Simulation summary

Within r²SCAN, the L12 Al3Sc(111) / 1 atomic plane of rock-salt TiN(001) / L12 Al3Sc(111) junction (stacked bottom to top, 3:10:3 surface unit cells, max. strain 2.3%, parallel close-packed directions, aligned electrodes) (remark: an idealized interface) is found to have a perpendicular distance from the topmost atomic plane of TiN to the first atomic plane of the Al₃Sc above of 2.58 Å, a shortest N–Al interatomic distance at the upper Al₃Sc/TiN interface of 2.01 Å, a shortest N–Sc interatomic distance at the upper Al₃Sc/TiN interface of 2.20 Å, a shortest Ti–Al interatomic distance at the upper Al₃Sc/TiN interface of 2.71 Å and a shortest Ti–Sc interatomic distance at the upper Al₃Sc/TiN interface of 3.12 Å.
Within PBE0-D3(BJ), the gas-phase reaction ZnMeEt → ZnHMe + C2H4 (remark: not checked against measurements) is found to have a ΔH^‡(298 K), single step of 189.0 kJ/mol and a one-step activation entropy at 298 K and 1 bar of -7 J/(mol K).
A free-standing 1.26 nm diameter [100] nanowire of cubic Mo in Im-3m (25 atoms per unit cell) was studied in RPBE on rescaled r²SCAN geometries (remark: not checked against measurements), where its energy per atom relative to the bulk crystal at 0 K equals 0.889 eV per atom and its excess energy per unit nominal surface area at 0 K equals 2.82 J/m^2.
SiBr4 adsorbed on bare anatase TiO2(101) (coverage 0.86 per nm², intact) was studied in rev-vdW-DF2//r²SCAN+rVV10 (remark: not checked against measurements; at best metastable, as a reacted form is lower in r2SCAN+rVV10), where its adsorption energy, defined as E(adsorbate/surface) − E(surface) − E(free adsorbate) equals -0.84 eV.
Interstitial Al in diamond cubic Si in Fd-3m (charge +2, spin 1/2, about Td symmetry, nucleus: Si with 4 Si at 2.36 to 2.43 Å and 1 Al at 2.77 Å, 2.77 Å from the atom with the most spin, mean of 6 alike) was studied in PBEsol on HSE06 geometries (remark: another electronic state than HSE06's; not a gapped ground state in this method; the isotropic part lacks core polarization), where its A_iso(²⁹Si) equals 0.20 MHz and its A_dip(²⁹Si) (A∥ = A_iso + 2A_dip) equals -0.03 MHz.
Within transition-state theory on rev-vdW-DF2//r²SCAN+rVV10 (no better than guessing on published processes), the initial uptake of tetrakis(ethylmethylamido)hafnium after the inhibitor butanal (100 Pa; a full layer wherever it stays) on bare W(110) vs. amorphous Si₃N₄ (4.3 nm⁻² NH₂, 4.3 nm⁻² NH) (precursor partial pressure 10 Pa) (remark: this method missed its lab check on sticking probabilities; first steps on ideal surfaces, not a film's selectivity; one patch of a glass that a learned potential made; the slab has a lower form; this approach missed its lab check on selectivity; uptake on W(110) may be too high) is found to have a log10 of the uptake selectivity for W(110) over Si₃N₄ (ratio of rates) at 150 °C of -25.7, a log10 of the uptake selectivity for W(110) over Si₃N₄ (ratio of rates) at 250 °C of -21.2 and a log10 of the uptake selectivity for W(110) over Si₃N₄ (ratio of rates) at 350 °C of -18.2.
Within PBE0-D3(BJ)//ωB97X-D3(BJ), the gas-phase dissociation MoO(OMe) → MoO + OCH3 (remark: not checked against measurements) is found to have a BDE(0 K) of 4.33 eV.
Within r²SCAN, As diffusing interstitially in β-Si₃N₄ in P6₃/m (path: the lowest for long-range travel along one line, charge -1) (remark: not checked against measurements) is found to have a migration barrier at a hydrostatic volumetric strain of -1.5% of 0.380 eV, a migration barrier at a hydrostatic volumetric strain of +1.5% of 0.454 eV, an activation energy for migration under -2% biaxial strain in the (001) plane of 0.299 eV, an activation energy for migration under +2% biaxial strain in the (001) plane of 0.513 eV, a migration energy at -1% strain under uniaxial stress along [100], most favorable orientation of 0.331 eV and a migration energy at +1% strain under uniaxial stress along [100], most favorable orientation of 0.390 eV.
Within B2GP-PLYP-D3(BJ)//ωB97X-D3(BJ), the gas-phase dissociation Ti(NMe2)(OH)2 → Ti(NMe2)(OH) + OH (remark: not checked against measurements) is found to have a BDE(0 K) of 5.31 eV.
CCHCHC* → CHCHC* + C* on O-precovered Ir(111) (3.9 O/nm²) (cell cross-section 1.03 nm^2) was studied in RPBE//rev-vdW-DF2, where its activation energy (Ea) relative to the adsorbed reactant state equals 1.75 eV, its reverse barrier height, Eb,rev, from products at infinite separation on the surface equals 0.83 eV and its transition-state destabilization relative to the clean surface, both energies referenced to the gas (positive = less stable) equals 0.59 eV.
Within ωB97M-V//ωB97X-D3(BJ), the breakup of the free negative ion SnF₂Cl⁻ into SnFCl and F⁻ fragments (remark: not checked against measurements) is found to have a ΔE_diss(0 K) of 3.53 eV.
the Cu–Br pair (neutral atoms, isolated) (zero of energy at infinitely separated atoms, lowest electronic state obtained) was studied in scalar-relativistic Hartree-Fock (remark: not checked against measurements), where its interaction energy at a separation of 0.6 Å equals 899.2 eV, its interaction energy at a separation of 0.7 Å equals 526.8 eV, its interaction energy at a separation of 0.8 Å equals 296.8 eV, its interaction energy at a separation of 0.9 Å equals 170.6 eV, its interaction energy at a separation of 1 Å equals 102.0 eV and its interaction energy at a separation of 1.1 Å equals 62.87 eV.
the gas-phase reaction MoOF4 + Si(CH3)(OSiH3)3 → MoO(CH3)F3 + SiF(OSiH3)3 (second reactant: a molecular model of a methyl; surface modeled: a low-k organosilicate) was studied in transition-state theory with Eckart tunneling on PW6B95-D3(BJ)//ωB97X-D3(BJ) (ωB97X-V for some structures) (remark: not checked against measurements; another of the model's groups binds in the highest saddle, which may lie too low), where its log10(k∞/cm³ molecule⁻¹ s⁻¹) at 100 °C equals -37.1, its log10(k∞/cm³ molecule⁻¹ s⁻¹) at 200 °C equals -32.6, its log10(k∞/cm³ molecule⁻¹ s⁻¹) at 300 °C equals -29.7 and its log10(k∞/cm³ molecule⁻¹ s⁻¹) at 400 °C equals -27.5.
Within optB88-vdW//rev-vdW-DF2, the reaction CH3CCC(CH3)O* → CH3C(O)CCCH2* + H* on Ru/Si-terminated CsCl-type RuSi(110) (remark: not checked against measurements) is found to have a ΔrE for separately adsorbed species of 0.54 eV.
the TaN(10-11) surface reaction NHN* → N₂* + H* (ε phase, N-terminated slab) was studied in optB88-vdW//rev-vdW-DF2 (remark: not checked against measurements), where its ΔrE for separately adsorbed species equals -0.36 eV.
one Mn atom on free-standing nanoporous graphene with a F-terminated one-ring pore (6 C atoms removed, 6 rim atoms each bonded to one F) (at the top of the penetration barrier) was studied in r²SCAN+rVV10 (remark: the top is a crossing of two electronic states), where its perpendicular distance from the mid-plane of the sheet equals 0.98 Å, its QB(Mn) equals 1.33 e, its shortest manganese–fluorine distance equals 2.06 Å and its energy penalty for distorting the sheet equals 0.92 eV.
Within harmonic transition-state theory on RPBE//rev-vdW-DF2, the decomposition of surface-bound PF₂ to surface-bound PF and fluorine adatom on Co(0001) is found to have a log10 k_fwd (s⁻¹) at 200 °C of 3.8, a log10 k_fwd (s⁻¹) at 300 °C of 5.4, a log10 k_fwd (s⁻¹) at 400 °C of 6.5 and a log10 of the site-normalized backward rate constant in s⁻¹ at unit coverages, 300 °C of 6.1.
An O atom (neighbours Zn at 1.99 Å (which has 4 O), In at 2.15 Å (4 O), In at 2.18 Å (5 O), In at 2.34 Å (6 O); 1.94 Å from the defect) at an O vacancy (charge +2; the missing O was bonded to 2 In and 2 Zn; nearest metals Zn at 2.0 Å, In at 2.2 Å, In at 2.5 Å, Zn at 2.6 Å and Ga at 3.1 Å) in amorphous InGaZnO4 (1 eV broadening, energy scale calibrated to ZnO's measured peak) was studied in LAK with a full core hole on r²SCAN geometries (remark: such values missed their lab check; a learned potential made the glass; includes a lasting rearrangement of the glass), where its O K-edge absorption threshold (taken at a cross-section of 0.25 Mb) equals 531.56 eV, its centre of gravity of the oxygen K-edge X-ray absorption spectrum over 528–548 eV equals 538.15 eV, its O K-edge XANES peak energy (peak 1 of 2) equals 532.8 eV and its position of the 2nd of 2 oxygen K-edge absorption peaks equals 538.1 eV.
Within LC-ωPBE-D3(BJ)/SMD//B3LYP-D4 with no outer waters, [Ge(OH)₄](aq) + H₃PO₄ ⇌ [Ge(H₂PO₄)(OH)₃(H₂O)](aq) (ligand, in any protonation state: phosphate) (remark: not checked against measurements, and ωB97M-V/SMD's mean absolute error on binding constants is 8.1 log units) is found to have a logarithm of the equilibrium constant (log_10 K) at 25 °C of -2.0.
the transition state of the gas-phase silylation TaCl5 + SiHCl3 → Ta(SiCl3)Cl4 + HCl (singlet path) was studied in ωB97X-D3(BJ), where its bond-breaking Ta···Cl distance equals 2.76 Å, its Mayer bond order of the breaking Ta–Cl bond equals 0.46, its bond-breaking H···Si distance equals 1.91 Å, its Mayer bond order of the breaking H–Si bond equals 0.20, its incipient Ta–Si bond distance equals 2.73 Å and its Mayer bond order of the developing tantalum–silicon bond equals 0.64.
Within r²SCAN+rVV10, the reaction Si-CH3 + HF → Si-F + CH4 of one molecule with one Si-CH3 bond in amorphous hydrogenated silicon carbonitride (a-SiCN:H) containing 39 at.% hydrogen (Si₃₆N₂₂C₂₈H₅₄ model) (at one 1.85 Å bond picked for a low product, with the attacked Si bonded to 2 N and 2 C, and the leaving C to 3 H and 1 Si at angles of 108°, 110° and 114° to the bond, before the molecule comes) (remark: the glass is a bond-switching model) is found to have a q_Bader(attacked Si) of 2.96 e and a partial charge (Bader) on the leaving C of -0.75 e.
gaseous NbMe4⁻ (triplet, anion of: tetramethylniobium) was studied in ωB97M-V//ωB97X-D3(BJ) (remark: the singlet is spin-contaminated, so the true gap is probably about twice this), where its Eel(S = 0) − Eel(S = 1) equals 0.32 eV.
(Gd + F)-doped rutile TiO₂ (8-f.u. cell, 1 Ti replaced with Gd, 1 O replaced with F) (most stable of the configurations tested, unstressed, P1 space group) was studied in r²SCAN+rVV10 (remark: not checked against measurements; 4f levels left out), where its O weight at the valence band maximum (VBM) equals 0.97 and its normalised weight w_Ti at the conduction band edge equals 0.95.
Within r²SCAN+rVV10, ethylenediamine adsorbed on hydroxylated α-Al2O3(0001), with 15.3 bridging OH per nm² (coverage 0.73 × 10¹⁴ cm⁻², molecular state) (remark: not checked against measurements) is found to have an adsorption energy, defined as E(adsorbate/surface) − E(surface) − E(free adsorbate) of -0.89 eV.
The band of the bend of CH bonded to two C (mixed with the bend of CH bonded to two C and Cu; the 7th highest in wavenumber of 8 such; one mode per cell) at the reacting site after the step aniline → NHPh* + H* (aniline dissociates at a bond to H) on Cu(111) (clean) (supercell cross-section 0.9 nm²) was studied in r²SCAN+rVV10 (remark: such values missed their lab check in r2SCAN+rVV10; the product may have lower forms), where its harmonic vibrational frequency equals 819 cm⁻¹ and its harmonic wavenumber with deuterium substituted for hydrogen equals 626 cm⁻¹.
Within r²SCAN+rVV10, the reaction MgH* + Cl* + H2(g) → MgH2* + HCl(g) at a top Mg atom (originally bonded to 5 Cl) on (10-14)-oriented MgCl₂ surface (1.56 nm^2 surface supercell) (remark: not checked against measurements) is found to have a reaction energy of the ligand's uptake of 2.28 eV.
V_Si in tetragonal Hf₂Si in I4/mcm was studied in RPBE + defect scattering theory (remark: not checked against measurements), where its Δρ0,avg/c in the dilute limit equals 21.1 μΩ cm per at.%.
Within ωB97X-D3(BJ), the gas-phase ligand exchange SiH2I2 + SiH3N(CH3)2 → SiHI2N(CH3)2 + SiH4 is found to have a d(Si–N) of the new bond in the first product of 1.70 Å, a Mayer bond order (MBO) of the newly formed Si–N bond in the first product of 1.25, a Hirshfeld partial charge on the Si atom of the first product of 0.29 e, a r(Si–H) for the bond formed in the second product of 1.48 Å, a BO_Mayer(Si–H) of the new bond in product 2 of 0.96 and a charge on the silicon centre in the second product by Hirshfeld partitioning of 0.29 e.
gaseous Co(iPr-amd) (name: (N,N'-diisopropylacetamidinato)cobalt) was studied in ωB97M-V without VV10//ωB97X-D3(BJ), where its permanent electric dipole moment equals 0.31 D.
Within ωB97X-D3(BJ), the gas-phase ligand exchange AlCl3 + Al(N(CH3)2)3 → Al(N(CH3)2)Cl2 + Al(N(CH3)2)2Cl is found to have an entropy change of the reaction at 298 K and 1 bar of 20.6 J/(mol K) and a ΔZPE of reaction of 2.1 kJ/mol.
Within transition-state theory on ωB97M-V//PBE0-D3(BJ), the gas-phase reaction GeCl3(NEtMe) → GeCl3(NHMe) + C2H4 (remark: not checked against measurements) is found to have a log10(k∞/s⁻¹) at 200 °C of -20.4, a log10(k∞/s⁻¹) at 300 °C of -14.5 and a log10(k∞/s⁻¹) at 400 °C of -10.3.
Within LC-ωPBE-D3(BJ)/SMD//B3LYP-D4, aqueous-phase oxidation by the HO₂⁻ anion of the Ge–H bond in SiGe modeled as a Ge(SiH₃)₂(OH)–H cluster (microsolvated by 3 additional waters, etchant at 1 mol L⁻¹, alternative to the lowest-energy path found, oxidation in a single step) (remark: this method missed its lab check; ωB97M-V's barriers for Ge and SiGe are far above those from measured etch rates) is found to have an effective activation Gibbs energy at 25 °C (maximum rise above the lowest preceding minimum, reactants included) of 153.8 kJ/mol.